DFT results

YCoMnF7 [Imma] by r²SCAN+U (remark: the magnetic order is undecided) => net magnetic moment μ 0.00 μB per atom